dissociation of surface-bound SiCl<sub>3</sub>N(C(CH<sub>3</sub>)(NCH<sub>3</sub>))(CH<sub>3</sub>) into surface-bound N,N'-dimethylacetamidinate (Me-amd) and SiCl<sub>3</sub> on Ni/Si-terminated NiSi(010) (axes b < a < c), Me-amd: N,N'-dimethylacetamidinate by rev-vdW-DF2 (remark: the saddle is mainly another motion than the bond's breaking) => d(N–Si) at the transition state for the bond being cleaved 1.88 Å, rigid-slab imaginary frequency at the first-order saddle point, given as a positive number 66 cm-1, net atomic Bader charges summed over the adsorbate in the transition state -0.59 e, E<sub>ZPE</sub>(TS) − E<sub>ZPE</sub>(IS) -0.02 eV
unsupported 6-cation-layer HfO<sub>2</sub> (-111) slab cleaved from the monoclinic P21/c phase, bare, doped with 2 N for O and 1 O vacancy per 44 Å² cell, dopants in the second cation layer by one-shot HSE06 on r²SCAN+rVV10 orbitals and geometries (remark: not checked against measurements; includes a move of the O vacancy to the surface; the k-mesh can miss a band edge) => ionisation potential of the dopant-side surface 6.97 eV, electron affinity of the surface near the dopants 1.71 eV, E<sub>EA</sub> at the face opposite the dopant side 2.26 eV, calculated band-gap energy (counting any surface states) 5.26 eV
W<sub>2</sub>C (P-31m, trigonal), N<sub>i</sub> defect, alternative local-minimum site for N (6 W, 1 C neighbours, host C displaced off lattice), 2.02 Å from the nearest ideal W position by PBEsol on rescaled r²SCAN geometries (remark: not checked against measurements; the lowest interstitial has a host atom off its site, which may take a high barrier to reach) => E − E<sub>min</sub>, E<sub>min</sub> being r2SCAN's most stable N site (6 W neighbours, host C off its ideal sites), without zero-point correction 0.04 eV
Ti-on-W substitutional defect in suspended monolayer 2H-WS<sub>2</sub> subjected to 2% equibiaxial tension by HSE06 (remark: a lower bound, as the guest's own compounds aren't counted; not checked against measurements) => formation energy of the neutral defect (W-rich, Ti from hcp Ti) -0.62 eV, formation energy of the neutral defect (S-rich, Ti from hcp Ti) -3.32 eV
gaseous AlMe2(SMe), name: (methanethiolato)dimethylaluminium by G0W0@ωB97X-D3(BJ)//ωB97X-D3(BJ) => vertical ionization energy from occupied level 1 (counted from the HOMO, degenerate levels as one) 9.2 eV
gas-phase ion-pair formation e⁻ + GeCl3(OMe) → GeCl3⁻ + OCH3⁺ (rearranged) + e⁻ by CCSD(T)//ωB97X-D3(BJ) (remark: not checked against measurements) => reaction threshold energy from thermochemistry at 0 K 7.12 eV
diamond (Fd-3m) with Ge on 0.781% of the C sites (1.4×10²¹ cm⁻³), periodic array of neutral dopants, at the undoped r2SCAN lattice, no spin-orbit coupling by r2SCAN (remark: not checked against measurements) => number of free charge carriers in the host bands per impurity atom 0.00
an adatom of Au on free-standing monolayer WSi2N4 by HSE06 (remark: not checked against measurements) => formation energy for charge state q = 0, with μ_Au from face-centered cubic Au 2.86 eV
rock-salt MgO, Rh<sub>Mg</sub> defect, charge +1, atom: Mg with 6 O at 2.07 to 2.15 Å, 4.2 Å from the defect by r²SCAN ΔSCF (remark: such values missed their lab check, which had only other elements; the frozen core may make Mg's shifts 10 to 20% too large) => E<sub>B</sub>(Mg 2p) − E<sub>B</sub>(Mg 2p, perfect crystal) 0.41 eV, initial-state component of the magnesium 2p XPS chemical shift, referenced to the defect-free host 0.44 eV, final-state relaxation contribution to the Mg 2p BE shift from the perfect-lattice value -0.03 eV
diamond cubic Si (Fd-3m), In on Si's site next to interstitial C, net spin 1 μB at charge 0 and 0 μB at charge -1 by HISS (remark: such barriers missed their lab check, and real ones can be far lower) => E<sub>b</sub>,n (classical, CC diagram, q = 0 before capture) 0.35 eV, Marcus barrier for conduction-band electron capture by the 0 charge state 0.34 eV, Marcus barrier for valence-band hole capture by the -1 charge state 1.08 eV
O transport along the Σ11 (113)/[1-10] symmetric tilt grain boundary in face-centred cubic Ir by PBEsol (remark: the same calculation in r2SCAN missed its lab check) => E<sub>a</sub> along [1-10], with any defect formation energy included 1.60 eV, E<sub>a</sub> along [33-2], with any defect formation energy included 2.37 eV, minimum activation energy over directions, referenced to bulk diffusion -1.05 eV, activation enthalpy of s·δ·D<sub>gb</sub> relative to volume diffusion, lowest-energy direction -1.77 eV
substrate-free Hf<sub>0.5</sub>Zr<sub>0.5</sub>O<sub>2</sub> film 6 cation layers thick, cut parallel to the (100) plane of the antipolar Pbca crystal, indexed with a = 10.0 Å, b = 5.2 Å, c = 5.1 Å, alternating Hf/Zr layers, coverage of 1 HCl per 27 Å² surface cell on each side by r²SCAN+rVV10 (remark: not checked against measurements) => average metal–chlorine bond distance for surface Cl bonded to 2 cations 2.74 Å, mean Bader charge q<sub>B</sub> of μ_2-Cl at the surface -0.69 e, average metal–oxygen bond distance for surface O bonded to 2 cations 1.94 Å, mean Bader charge q<sub>B</sub> of μ_2-O at the surface -1.17 e, average metal–oxygen bond distance for surface O bonded to 4 cations 2.19 Å, mean Bader charge q<sub>B</sub> of μ_4-O at the surface -1.36 e
an extra Cl atom in amorphous Ta50C25N25, in one cell, at the highest saddle of the easiest endless path, with nearby atoms Ta 2.29, Ta 2.32, C 2.40, Ta 2.41, C 2.54, C 2.59, N 2.59, C 2.62 Å away, without zero-point energy by PBEsol on rescaled r²SCAN geometries (remark: not checked against measurements; a site's energy may be too low, if the glass itself settled; a most stable site has a host atom moved to another place, and a lower one may have been missed; for H in metallic glasses such barriers are mostly above the measured ones; a learned potential made the glass) => activation energy for diffusion 4.40 eV
gas-phase formation of TaH<sub>3</sub>Br<sub>2</sub> and AlH<sub>2</sub>Br from TaH<sub>2</sub>Br<sub>3</sub> and AlH<sub>3</sub> via ligand exchange by ωB97M-V//ωB97X-D3(BJ) (remark: not checked against measurements) => heat of reaction ΔH at 298 K -14.7 kJ mol⁻¹, ΔG<sub>rxn</sub> (100 °C, 1 bar) -25.3 kJ mol⁻¹, ΔG<sub>rxn</sub> (200 °C, 1 bar) -28.8 kJ mol⁻¹, ΔG<sub>rxn</sub> (300 °C, 1 bar) -32.4 kJ mol⁻¹, ΔG<sub>rxn</sub> (400 °C, 1 bar) -36.0 kJ mol⁻¹
a-In-Ga-O (cation ratio In:Ga = 1:2), O atom (bonded to 3 In and 1 Ga; 2.97 Å from the defect) at interstitial H (charge -1; as a hydroxyl; nearest metals Ga at 2.3 Å, Ga at 2.5 Å, Ga at 2.5 Å, Ga at 2.6 Å and In at 3.0 Å) by r2SCAN (remark: not checked against measurements; a learned potential made the glass; metals trap two of the electrons, and in HSE06 such forms are almost never as stable as charge +1; includes a lasting rearrangement of the glass; without the cell's charged background, about 0.2 eV higher per unit of positive charge; with the core hole its sign may differ) => initial-state O 1s core-level binding energy shift relative to the O average in the defect-free film 0.23 eV, O 1s BE shift (initial state only, same atom, defective minus pristine) 0.20 eV
amorphous mixed oxide of indium, gallium and zinc in the atomic proportions 1:4:1, Ga atom (with a share of the trapped electrons; neighbours O at 1.87, 1.89 and 2.09 Å; nearest metal Zn at 2.47 Å; 1.49 Å from the defect) at an O vacancy (charge 0; the missing O was bonded to 1 In, 2 Ga and 1 Zn; nearest metals Ga at 1.5 Å, Zn at 1.7 Å, Ga at 2.3 Å, In at 2.3 Å and Ga at 3.5 Å) by HSE06 on r²SCAN geometries (remark: such values missed their lab check; a learned potential made the glass; the sign means little, as η is near 1) => ⁷¹Ga quadrupolar coupling constant C_Q 27.6 MHz, quadrupole asymmetry parameter η 0.98
amorphous Ga-Zn oxide (Ga:Zn = 2:1), Ga atom (bonded to 4 O; 2.69 Å from the defect) at an O vacancy with one H 2.3 Å away (charge -1; as H on metal; the missing O was bonded to 2 Ga and 1 Zn; the metals nearest to the vacant site are Zn at 1.2 Å, Ga at 1.7 Å, Ga at 2.5 Å, Ga at 3.0 Å and Ga at 3.1 Å) by HSE06 on r²SCAN geometries (remark: such values missed their lab check; a learned potential made the glass; metals trap two of the electrons) => ⁷¹Ga quadrupolar coupling constant C_Q -16.7 MHz
the reaction Si2H6* → 2 SiH3* on Si-terminated CoSi2(111) precovered with 3.4 (EtCp) per nm², 1.49 nm² cell by RPBE//rev-vdW-DF2 (remark: the layer has a lower arrangement that the search missed; DFT didn't follow the whole path; the reactant is unbound in this method, so this means little) => activation barrier relative to the adsorbed reactant 3.16 eV
gas-phase ligand exchange Mo((CH3)3CN)2(N(CH3)2)2 + BH3 → MoH((CH3)3CN)2(N(CH3)2) + BH2N(CH3)2 by ωB97M-V//ωB97X-D3(BJ) => Eckart tunnelling factor κ at 100 °C for the highest TS 1, Eckart tunnelling factor κ at 200 °C for the highest TS 1, Eckart tunnelling factor κ at 300 °C for the highest TS 1, Eckart tunnelling factor κ at 400 °C for the highest TS 1
6-cation-layer unsupported (101) slab of anatase TiO<sub>2</sub> (space group I41/amd), unpassivated slab, 2×1 in-plane supercell, 2 Al in place of Ti and 1 missing O per 39 Å², dopants in the second cation plane by one-shot HSE06 on r²SCAN+rVV10 orbitals and geometries (remark: not checked against measurements; one-shot gaps come out too wide in this compound; the k-mesh can miss a band edge) => electron affinity of the surface near the dopants 4.31 eV, E<sub>EA</sub> at the face opposite the dopant side 4.18 eV, calculated band-gap energy (counting any surface states) 4.20 eV
rhombohedral (R3m) InGaZnO<sub>4</sub> in which 6.25% of the In is replaced by Nb ([Nb] = 7.7×10²⁰ cm⁻³), Ga–Zn layer-segregated crystal, periodically repeated neutral dopant, fixed undoped r2SCAN cell, 3m-symmetric site, no spin–orbit coupling by TASK on r²SCAN geometries (remark: not checked against measurements; another form is close in energy, and other methods may prefer it; dopant states pin the Fermi level, so the carrier count is an estimate) => Ω<sub>cell</sub> × rms electron–dopant matrix element M<sub>kk</sub>′ for k and k′ 0.60 Å⁻¹ apart at 1.09 eV from the band edge 59 eV Å³
amorphous Ta3N5, reaction Ta-N + H2 → Ta-H + H-N of one molecule with one Ta-N bond, at one 2.2 Å bond picked for a low transition state and for a low product, with the attacked Ta bonded to 6 N, and the leaving N to 3 Ta at angles of 94° and 172° to the bond by rev-vdW-DF2 on r²SCAN+rVV10 geometries (remark: barely checked against measurements; a learned potential made the glass; probably about 0.2 eV too low, to judge by coupled cluster on molecules; the search is unsure in glasses with a metal; the attacked bond doesn't fully break) => relative TS energy ΔE<sub>TS</sub> (w.r.t. the gas-phase reactant and guest-free glass) 0.78 eV, E<sub>act</sub> with respect to the molecule's most favorable state next to the bond 0.21 eV
Si3N4 (P31c), α-Si3N4-type structure, in tension along [10-10], other stresses relaxed by PBEsol (remark: the same calculation in r2SCAN missed its lab check) => ideal tensile strength (first maximum of the true stress) 52.6 GPa
a-In-Zn-O (cation ratio In:Zn = 1:1), O atom (bonded to 1 In and 3 Zn; 3.78 Å from the defect) at an O vacancy (charge 0; the missing O was bonded to 1 In and 3 Zn; nearest metals In at 1.9 Å, Zn at 2.0 Å, Zn at 2.3 Å, Zn at 2.4 Å and In at 2.9 Å) by r2SCAN (remark: not checked against measurements; a learned potential made the glass; it may ionize in a larger cell; with the core hole its sign may differ) => initial-state O 1s core-level binding energy shift relative to the O average in the defect-free film -0.27 eV, O 1s BE shift (initial state only, same atom, defective minus pristine) -0.07 eV
hafnon (HfSiO<sub>4</sub>), H<sub>i</sub>–V<sub>Hf</sub> pair, charge -1, atom: O with 1 O at 1.49 Å, 1 Si at 1.71 Å and 1 Hf at 2.36 Å, 2.3 Å from the defect by r²SCAN ΔSCF (remark: such values missed their lab check) => initial-state component of the oxygen 1s XPS chemical shift, referenced to the defect-free host 2.30 eV
wurtzite AlN with Zn on 4.17% of the cation sites and O on 4.17% of the anion sites, no applied stress, one quasirandom Al<sub>46</sub>Zn<sub>2</sub>N<sub>46</sub>O<sub>2</sub> supercell, single-domain homogeneous reversal by way of the h-BN-type structure by r2SCAN (remark: the same calculation in r2SCAN+rVV10 missed its lab check; real films switch at far lower fields) => ideal coercive field from the steepest point of the switching energy profile, forward 32.0 MV/cm, E<sub>c</sub>,int from the path's maximum slope, backward direction 32.3 MV/cm
reaction Ti(N(CH3)2)3(Cp)* → Ti(N(CH3)2)3* + (Cp)* on Si-terminated C54-TiSi2(111) precovered with 7.7 CH3 per nm², 1.82 nm² surface supercell by rev-vdW-DF2 (remark: this method missed its lab check on clean surfaces' barriers; the surface itself rearranges; an adsorbed state may be short-lived; only an estimate, as no saddle converged) => activation barrier relative to the adsorbed reactant 2.16 eV
an N vacancy near the interface of pseudomorphic Al0.25Ga0.75N on GaN(0001), 1.6 Å into the GaN from interface 1, the Ga face, (0001), of GaN against Al0.25Ga0.75N, total charge +1, reaction: the N vacancy + H2 → 2 H on its cations by HSE06 (remark: one path at one site in one model; not checked against measurements) => E<sub>a</sub>,fwd 0.17 eV, activation energy of the reverse reaction 1.97 eV, energy change of the reaction (products minus reactants) -1.80 eV
Mo (Im-3m, cubic), substitutional Ru-Cl pair (both on Mo sites), supercell of 108 sites, pair 3.06 Å apart on sites 2.73 Å apart, no host atom adjacent to both by r2SCAN => d<sub>min</sub>(Cl-Mo) 2.49 Å, offset Δr(Cl) from the lattice site 0.38 Å
bare InAs(110), reaction Ti(NMe2)4 → Ti(NMe2)3* + NMe2* (dissociative adsorption), 1.57 nm² cell by rev-vdW-DF2//r²SCAN+rVV10 (remark: not checked against measurements) => energy of adsorption before reaction, with negative values for bound states -1.00 eV, energy of reaction, from isolated reactants to product -0.58 eV
a-Ga-Zn-O (cation ratio Ga:Zn = 1:1), O atom (neighbours Ga at 1.79 Å (which has 4 O), Zn at 1.92 Å (4 O), Zn at 1.97 Å (4 O); 2.52 Å from the defect) at an O vacancy holding one H (charge -1; as H on metal; the missing O was bonded to 2 Ga and 1 Zn; nearest metals Ga at 1.2 Å, Ga at 1.8 Å, Zn at 2.1 Å, Ga at 3.4 Å and Ga at 3.7 Å) by HSE06 on r²SCAN geometries (remark: such values missed their lab check; a learned potential made the glass; metals trap two of the electrons; the sign means little, as η is near 1) => C_Q(¹⁷O) -6.45 MHz, quadrupole asymmetry parameter η 0.93
a-Al<sub>2</sub>O<sub>3</sub> with OH coverage of 7.2 nm⁻², C atom (in a molecule with no bond to the surface; bonded to H, 2 C and Pt; one of 4 alike) of intact adsorbed Pt(MeCp)Me3, at a coverage of 0.90/nm² by r²SCAN on r²SCAN+rVV10 geometries (remark: one small patch, and a learned potential made the glass; the surface is metastable, as it has a lower form) => Bader charge on C in the ground state -0.15 e, Bader charge of C with the core hole (hole charge included) -1.23 e, change in adsorbate Bader electron population from the ground state to the core-hole state (overestimates electron transfer) 0.06, spread of the C 1s initial-state shifts across like atoms (highest minus lowest) 0.42 eV